First-principles data

HSE06 ΔSCF on r²SCAN+rVV10 geometries predicts that a Sb atom (in C2H6O2Sb; bonded to 2 O, and to O of the surface) of the adsorbed product of the step O-Sb(OEt)2* + H2O → O-Sb(OH)(OEt)* + EtOH (earlier: Sb(OEt)3 binds at O-H and loses OEt as EtOH) on α-cristobalite SiO2(101) with 4.9 Q³ silanols/nm² (coverage 0.61 per nm²) (remark: its lab check passed, but had no case like this; its calibration, in a metal, may not carry over; the product may have lower forms; less sure, as electrons probably drifted into a level that the hole pulls down) has a Sb 3d5/2 binding energy (referenced to the vacuum level of the adsorbate-free surface, calibrated to one measured line) of 536.95 eV. HSE06 ΔSCF on r²SCAN+rVV10 geometries predicts that a Sb atom (in C4H12N2Sb; bonded to 2 N, and to N of the surface) of the adsorbed product of the step N-H* + Sb(NMe2)3 → N-Sb(NMe2)2* + HNMe2 on β-Si3N4 (0001) with surface densities of 6.0 nm⁻² for NH2 and 6.0 nm⁻² for NH (coverage 0.67 per nm²) (remark: its lab check passed, but had no case like this; its calibration, in a metal, may not carry over; the product may have lower forms; less sure, as electrons probably drifted into a level that the hole pulls down) has a Sb 3d5/2 binding energy (referenced to the vacuum level of the adsorbate-free surface, calibrated to one measured line) of 533.62 eV.